optB86b-vdW on r2SCAN geometries run on tetragonal Al2Cu (space group #140), substitutional Cr on the Al site (Cr_Al), rich limits set by the pure elements or spontaneous vacancies, ignoring other compounds (remark: not checked against measurements) finished: defect formation energy of dissolved Cr, Cu-rich chemical potentials, bulk Cr reference = 0.81 eV, defect formation energy of dissolved Cr, Al-rich chemical potentials, bulk Cr reference = 1.05 eV
r2SCAN run on hexagonal TaSi2 (space group #180), F interstitial (F_i) finished: ΔV_rel, 243-site supercell = 13.9 Å³, distance from the point-defect atom to the closest silicon atom = 1.71 Å, Bader net charge of the fluorine atom forming the defect = -0.97 e
r2SCAN+rVV10 run on one Ti atom on free-standing monolayer 1T-ZrS2 with one S vacancy in the upper face, at the transition state for passing through finished: z coordinate relative to the sheet's mid-plane = -0.54 Å, atoms-in-molecules (AIM) charge on Ti = 1.45 e, Hirshfeld-partitioned spin magnetization on Ti = 0.65 μ_B, total magnetic moment = 2 μ_B, shortest Ti–S distance d_min = 2.30 Å, shortest Ti–Zr distance d_min = 2.89 Å
transition-state theory with Eckart tunneling on PBE0-D3(BJ)//ωB97X-D3(BJ) run on gas-phase proton-transfer reaction ZrF4 + CH3OH → Zr(CH3O)F3 + HF (remark: the same calculation in ωB97M-V missed its lab check on rates; overstated, as the saddle lies below the reactants) finished: log10 of the high-pressure-limit rate constant (cm³ molecule⁻¹ s⁻¹) at 100 °C = -13.6, log10 of the high-pressure-limit rate constant (cm³ molecule⁻¹ s⁻¹) at 200 °C = -13.5, log10 of the high-pressure-limit rate constant (cm³ molecule⁻¹ s⁻¹) at 300 °C = -13.5, log10 of the high-pressure-limit rate constant (cm³ molecule⁻¹ s⁻¹) at 400 °C = -13.5
ωB97M-V/SMD//B3LYP-D4 with no outer waters run on aqueous [WO(C2O4)(OH)2(H2O)] complex, distorted octahedral, singlet, ligand bound by 2 carboxyl O; ligand, in any protonation state: oxalate finished: minimum WBI of the W–O bonds to the ligand's carboxyl donor atoms = 0.53, WBI_max for W–O(carboxyl) = 0.55, W–O(oxo) Wiberg bond order = 1.88, smallest Wiberg bond order among the W–OH bonds = 0.96, maximum W–OH Wiberg bond index = 0.97, Wiberg bond index for W–O(aqua) = 0.20
PBE0-D3(BJ)/SMD//B3LYP-D4 run on hydrolytic cleavage of the silicon–oxygen bond of the SiO2 model compound Si(OSiH3)2(OCH3)-OSiH3 by H3O⁺ in aqueous acid, 3 further explicit waters, etchant at 1 mol/L, associative path (remark: this method missed its lab check; probably too high, as the hydronium must stay beside the bond) finished: relative Gibbs energy of the pre-reactive complex (25 °C, separated reactants as zero) = 27.9 kJ mol⁻¹, ΔG‡(TS1) relative to separated reactants (Si–O formation + 2 H transfers, 25 °C) = 89.2 kJ mol⁻¹, free energy of intermediate 1 (adduct) at 25 °C with respect to the separated reactants = 88.6 kJ mol⁻¹, ΔG of the second intermediate vs. separated reactants (adduct, 25 °C) = 84.8 kJ mol⁻¹, free energy of the second transition state (Si–O bond breaking) relative to the isolated reactants at 25 °C = 87.1 kJ mol⁻¹, ΔG of the product complex vs. separated reactants (25 °C) = 43.7 kJ mol⁻¹
HSE06 on r2SCAN geometries run on Ga-Zn-O in the amorphous phase (Ga:Zn at. ratio 5:1), O atom (neighbours Ga at 1.89 Å (which has 5 O), Ga at 1.91 Å (3 O), Ga at 2.03 Å (5 O), Zn at 2.38 Å (5 O); 2.5 Å from the defect) at an O vacancy holding two H (charge +1; as H2; the missing O was bonded to 3 Ga; nearest metals Ga at 1.7 Å, Ga at 2.6 Å, Ga at 2.8 Å, Ga at 2.9 Å and Ga at 3.4 Å) (remark: not checked against measurements; a learned potential made the glass; this form is never the stable one in HSE06) finished: A_iso(¹⁷O) = -65.7 MHz, principal ¹⁷O hyperfine coupling constant of smallest magnitude = -55.3 MHz, principal value of A(¹⁷O) with the second-largest magnitude = -56.1 MHz, ¹⁷O hyperfine tensor eigenvalue of greatest magnitude = -85.6 MHz
transition-state theory on r2SCAN+rVV10 run on Cu(111) (clean surface), TaCl5 adsorbed, 0.88 nm² cell finished: kB T² d ln k_des/dT for molecular desorption at 250 °C = 1.50 eV, lg(A/s⁻¹) for desorption of the undissociated molecule, T = 250 °C = 16.6, common logarithm of k_des in s⁻¹ for the molecularly adsorbed species leaving intact at 150 °C = -1.3, common logarithm of k_des in s⁻¹ for the molecularly adsorbed species leaving intact at 250 °C = 2.1, common logarithm of k_des in s⁻¹ for the molecularly adsorbed species leaving intact at 350 °C = 4.4, common logarithm of k_des in s⁻¹ for the molecularly adsorbed species leaving intact at 450 °C = 6.1
DD-r2SCAN run on β-Si3N4, interstitial Si (Si_i), net spin 1 μB at charge -1 and 0 μB at charge -2 (remark: such values missed their lab check) finished: emission bandwidth at 0 K for electron capture by a center of charge -1 = 0.42 eV, PL FWHM (0 K, hole capture, initial charge -2) = 0.55 eV
one-shot HSE06 on r2SCAN+rVV10 orbitals and geometries run on isolated slab with 8 metal-atom layers built from bulk ferroelectric Pca21 HfO2 in the (011) orientation, polar axis c, with 1 × (O replaced by N on the positive face and H⁺ added on the negative face) per 37 Å² cell (remark: not checked against measurements; rough, as the bare film leaves this phase) finished: energy of reaction of NH3 with the clean slab to give surface charges and H2O, per charge pair (negative if downhill) = 2.208 eV
r2SCAN on r2SCAN+rVV10 geometries run on amorphous Al2O3 with 7.2 OH per nm², surface Al atom (bonded to 2 O, and to 2 F of the adsorbate; 0.5 Å below the adsorbate-free surface's top heavy atom) beside reacted F2 (split into 2 × F (on Al)), coverage 0.90 per nm² (remark: one small patch, and a learned potential made the glass; the surface is metastable, as it has a lower form; other products may be lower) finished: initial-state Bader charge of Al (no core hole) = 2.50 e, net Bader charge of the core-ionized aluminum atom, core-hole charge included = 3.03 e
TASK run on near-interface oxygen vacancy in a-Al2O3/a-InGaZnO4, 1.6 Å into the amorphous InGaZnO4 from interface 2 (remark: one site in one model; a metastable level in HSE06; the glass itself may hold the carrier; includes a wider rearrangement of the stack; the same calculation in HSE06 missed its lab check) finished: +1/0 trap level above the valence band edge of amorphous InGaZnO4 = 1.66 eV
ωB97M-V//PBE0-D3(BJ) run on gaseous Cu(Me-amd), 10 Pa in 100 Pa of N2, Me-amd: N,N'-dimethylacetamidinate (remark: not checked against measurements; unsure, as CCSD(T) disagrees) finished: log10 of the equilibrium monomer fraction at 100 °C, per formula unit = -20.2, log10 of the equilibrium monomer fraction at 200 °C, per formula unit = -14.3, log10 of the equilibrium monomer fraction at 300 °C, per formula unit = -10.4, log10 of the equilibrium monomer fraction at 400 °C, per formula unit = -7.8
ωB97M-V//ωB97X-D3(BJ) run on gas-phase dissociative electron attachment e⁻ + Sn(CH2SiMe3)Cl3 → Sn(CH2SiMe3)Cl2 + Cl⁻ (remark: not checked against measurements) finished: 0 K thermochemical threshold energy = 0.19 eV
PW6B95-D3(BJ)//ωB97X-D3(BJ) run on vapor-phase ligand metathesis of Pt(CH2CHCH2)2 with Zn(C2H5)2 giving Pt(CH2CHCH2)(C2H5) and Zn(CH2CHCH2)(C2H5) (remark: not checked against measurements) finished: H(products) − H(reactants) at 298 K = 92.7 kJ mol⁻¹
ωB97X-D3(BJ) run on the gas-phase protolysis MoOF4 + HCOOH → MoO(HCOO)F3 + HF finished: reacting Mo-F bond length in reactant 1 = 1.84 Å, Mayer's bond order for the reacting molybdenum-fluorine bond in the first-listed reactant = 0.90, Hirshfeld stockholder charge of the first reactant's molybdenum atom = 1.13 e, H–O interatomic distance for the bond undergoing reaction in the second reactant = 0.97 Å, MBO of the reacting H–O bond in reactant 2 = 0.95
ωB97M-V//ωB97X-D3(BJ) run on gas-phase abstraction Ti(N(CH3)2)4 + H → Ti(CH3NCH2)(N(CH3)2)3 + H2 finished: Eckart tunnelling correction κ for the highest-energy TS at 100 °C = 2, Eckart tunnelling correction κ for the highest-energy TS at 200 °C = 1.5, Eckart tunnelling correction κ for the highest-energy TS at 300 °C = 1.3, Eckart tunnelling correction κ for the highest-energy TS at 400 °C = 1.2
PBE0-D3(BJ) run on gas-phase reaction GeCl3(NHEt) → GeCl3 + NHEt finished: Ge-L bond length in the reactant (L = leaving ligand, bound through N) = 1.793 Å, total Wiberg-Mayer bond index to the leaving ligand = 0.91, relaxed force constant of the bond that breaks = 350 N/m, QTAIM charge of the leaving ligand in the reactant = -0.43 e, vertical bond dissociation energy, electronic energy only = 334 kJ mol⁻¹
ωB97M-V//ωB97X-D3(BJ) run on GeF(OH)2⁻ + OH channel of dissociative attachment to GeF(OH)3 in the gas phase (remark: not checked against measurements) finished: 0 K thermochemical threshold energy = 1.45 eV
HSEsol run on monoclinic ZrO2, substitutional S on the O site (S_O), in its lowest form at each charge (remark: not checked against measurements) finished: ΔV_rel (q = -1, EF = EV) = 5.2 Å³, relaxation volume for q = -1, EF at the CBM = 4.1 Å³
a mean-field microkinetic model on optB88-vdW//rev-vdW-DF2 (worse than guessing on published processes) run on thermal-mode ALD Mo on Mo(110) (precursor: MoCl4, co-reactant: H2), doses: 10 Pa for 2 s then 100 Pa for 10 s, with 5 s purges (remark: this model missed its lab check) finished: top of the ALD temperature window over a 50 to 400 °C sweep = 400 °C
HSE06 run on wurtzite ZnO (space group P63mc), interstitial N, charge +1, spin 1, about Cs symmetry, nucleus: O with 1 N at 1.25 Å and 2 Zn at 2.11 to 2.13 Å, 1.25 Å from the atom with the most spin finished: isotropic ¹⁷O hyperfine constant A_iso = -27.4 MHz, anisotropic part b of the ¹⁷O hyperfine interaction (A∥ = a_iso + 2b) = 27.0 MHz, ¹⁷O NQCC = -6.89 MHz, asymmetry of the EFG tensor = 0.16, net unpaired spin inside the atomic Voronoi polyhedron = 0.574 electrons, s-projected spin magnetization within the atom's PAW sphere = 0.009 electrons
transition-state theory on r2SCAN+rVV10 with RPBE's prefactor run on single Ti adatom at an A step (with a square microfacet) of Ni(111) (remark: this method missed its lab check on barriers) finished: hopping rate per path for step descent at 25 °C = 0.35 s⁻¹, hopping rate per path for step descent at 100 °C = 130 s⁻¹, hopping rate per path for step descent at 250 °C = 110000 s⁻¹, hopping rate per path for step descent at 400 °C = 4.7e+06 s⁻¹
ωB97M-V//ωB97X-D3(BJ) run on gas-phase dissociation SnMe3(vinyl)⁺ → SnMe3⁺ + C2H3 (remark: not checked against measurements) finished: reaction energy for dissociation at 0 K = 1.04 eV